crystal, space group, system, theory, remark, result
Cs2ThCl4I2, "C2/m, no. 12", -, PBEsol, -, "orientationally averaged electronic relative permittivity ε_r,∞ 3.229; static refractive index n(0) averaged over directions 1.797"
ordered AlAs0.5Sb0.5, "Pmm2, no. 25", -, LDA, -, mean atomic volume 25.2 Å³/atom
MgNiPtZn, "F-43m, no. 216", -, MACE-MPA-0 (machine-learned potential), without LO-TO splitting, highest-frequency Γ mode without LO–TO splitting 300 1/cm
RbKZn2Bi2, "P-3m1, no. 164", -, PET-OMat-S (machine-learned potential), -, C44 7.66 GPa; VRH Poisson's ratio 0.215; isotropic aggregate V_P 2.675 km s⁻¹; shear sound speed (polycrystalline) 1.612 km s⁻¹; Debye temperature from elastic wave velocities 159.7 K
MgCu3S2Te2, "R3m, no. 160", -, LDA, -, average DOS within approximately ±0.2 eV of the Fermi level 0.560 states/eV per atom
Si2CN4, "Aea2, no. 41", -0.5% biaxial strain in the (001) plane, PBEsol, -, E_strain 0.853 meV/atom; direction-averaged in-plane stress σ_ip (positive for tension) -2.025 GPa
TaZnGaMg, "I-4m2, no. 119", on the lattice of TaZnGaAl, PBEsol, -, "ab-plane ρ × λ 12.93 10⁻¹⁶ Ω m²; bulk resistivity × MFP, c direction 8.536 10⁻¹⁶ Ω m²"
Al4Ga2SbAs5, "R3, no. 146", -, MACE-MPA-0 (machine-learned potential), -, formation energy per atom -0.38 eV per atom
Mg5PdGa, "P4/mmm, no. 123", -, r²SCAN, -, formation energy per atom -0.29 eV per atom
Sr2MgCrO6, "I4/m, no. 87", -, OFR2, doubtful: it includes the strain energy of another functional's geometry, formation energy per atom -2.49 eV per atom
trigonal AgC2N3, P3121, -, HSE06, -, calculated VBM–CBM gap 4.53 eV
TaNb3Au2, Amm2, -, HISS, -, average DOS within approximately ±0.2 eV of the Fermi level 0.452 states/eV per atom
GeSn4C, Cm, at 1.5 GPa, HSE06, -, calculated VBM–CBM gap 0.00 eV
AuGeAs2, C2/m, +3% biaxial strain in the (100) plane, r2SCAN+SOC, -, average DOS within approximately ±0.2 eV of the Fermi level 0.289 states/eV per atom; average band velocity magnitude at E_F 9.189 10⁵ m/s; E_strain 16.34 meV/atom; direction-averaged in-plane stress σ_ip (positive for tension) 4.043 GPa
Sc3Se2Te2, "C2/m, no. 12", -, r²SCAN, -, lowest ω_opt(Γ) (< 0 if imaginary) 76.05 1/cm
SrMg2As2, "P-3m1, no. 164", -, PET-MAD-S 1.6 (machine-learned potential), -, formation energy per atom -1.17 eV per atom